First-principles data

## CuAlTe2 (I-42d), (110) surface, 8.6 Å film
PBEsol+D3 results
remark: doubtful: it includes the strain energy of another functional's geometry
specific surface energy: 0.57 J m-2

## LiHg3 (P6_3/mmc, hexagonal), neutral Li vacancy defect, cell size N_atoms = 24
PBEsol results
remark: doubtful
density of states within about 0.4 eV of the Fermi energy: 0.287 states/eV per atom

## InAlPSb (11-20) (P3m1, trigonal), film 6.4 angstroms in thickness
PBE results
⟨dNN⟩: 2.514 Å
height difference between the highest and lowest nuclei in the film: 5.210 Å
min. internuclear distance: 2.351 Å

## tantalum(V) oxide (Ta2O5) (Cmmm, orthorhombic)
BLYP results
remark: doubtful: it includes the strain energy of another functional's geometry
ΔHf: -3.06 eV/atom
measured: Ta2O5 (β): formation enthalpy = -489 kcal/mol (powder, 298.15 K, combustion bomb calorimetry)